DFT results

Q: What does DFT-HSE06 give for CsNi(CN)₂Br (space group I4/mmm)?
A: The electronic contribution to the dielectric constant is 3.14, the optical index n is 1.77, the birefringence is 0.007, the sub-bandgap reflectance is 0.078 and the electronic polarisability is 14.6 Å³ per formula unit.

Q: What does r2SCAN+U give for CrRhGeO₆ (space group P4₂nm)?
A: The ΔEf is -1.65 eV per atom.

Q: What does DFT-r2SCAN give for Y₅NiPb₃ (space group P6₃/mcm)?
A: The B is 62 GPa.

Task: estimate the DFT-r2SCAN result for Pt2Ge (space group I4/mmm).
Answer: electron-phonon coupling parameter λep 0.27, proportion of the total e-ph coupling strength λ carried by the three lowest-lying branches 72 %, Tc 0.00 K, superconducting critical temperature Tc (anisotropic calculation) 0.13 K, electronic specific heat coefficient γ including electron-phonon enhancement 2.3 mJ/(K² mol of formula units) and N_↑(EF) + N_↓(EF) 0.26 per eV per atom

Task: estimate the r2SCAN+U result for CaLaNiFeO6 (space group Pc) (remark: may be too low, without LO-TO splitting).
Answer: phonon cut-off frequency ν_max 588 1/cm

Task: estimate the r2SCAN+rVV10 result for Y₂SnTe₄ (space group C2/m).
Answer: mean on-site interatomic force constant (IFC) for Y 96 N/m, mean on-site interatomic force constant (IFC) for Sn 45 N/m and mean on-site interatomic force constant (IFC) for Te 74 N/m

Task: estimate the DFT-r2SCAN result for Ba2GaNbO6 (space group Fm-3m).
Answer: ωLO,max 678 1/cm

Q: What does r2SCAN with spin–orbit coupling give for conduction electrons in Ca₂Nb₂O₇ (calcium pyroniobate) (space group P2₁)?
A: The maximum power factor divided by relaxation time at 300 K with a Seebeck coefficient magnitude of at least 100 μV/K is 4.4 ×10¹⁰ W/(m K² s).